| compound | symmetry | method | remark | ω_max(Γ) [1/cm] |
|---|---|---|---|---|
| Pb2HgS3 | #12 | SevenNet-l3i5 (machine-learned potential) | without LO-TO splitting | 256 |